| Crystal | Space group | Case | observed | Functional | Remark | Result |
|---|---|---|---|---|---|---|
| Li3Mg3Ag2 | Amm2 | In-for-Li substitution (In_Li) (site 1 of 2), 1/12 substitution | - | PBEsol | - | substitution energy -0.31 eV |
| alpha-tin monoxide | P4/nmm | - | formation enthalpy = -286 kJ/mol (tetragonal) | SevenNet-l3i5 (machine-learned potential) | doubtful: it includes the strain energy of another functional's geometry | energy of formation -1.28 eV/atom |
| ThCo2As2 | - | slab cut parallel to the (100) plane, thickness t ≈ 8 Å (ordered-cell indices), Ni substitution at the outermost Co sites | - | LDA | - | work function 4.34 eV |
| Zr2TiNb3 | P-6m2 | - | - | PET-OMAD-S (machine-learned potential) | doubtful: the cell and its end members may not have kept one structure | energy of mixing from ZrTi2 and ZrNb2 in the P-6m2 structure 0.395 meV/atom |